PBEsol on HSE06 geometries run on sapphire (Al2O3), Hf–Hf defect pair (HfAl–HfAl), charge +1, spin 1/2, about D3 symmetry, nucleus: Al with 6 O at 1.83 to 2.00 Å, 3.51 Å from the atom with the most spin, mean of 6 alike finished: quadrupole coupling eQVzz/h of ²⁷Al = -3.34 MHz, net spin on the atom (in its Voronoi cell) = 0.001 electrons
r2SCAN on HSE06 geometries run on AlN, Li–Li defect pair (LiAl–LiAl), charge -1, spin 1/2, about C1 symmetry, nucleus: Al with 4 N at 1.86 to 1.95 Å, 1.95 Å from the atom with the most spin (remark: the ground state is unsure) finished: quadrupole coupling eQVzz/h of ²⁷Al = 7.73 MHz, net spin on the atom (in its Voronoi cell) = 0.005 electrons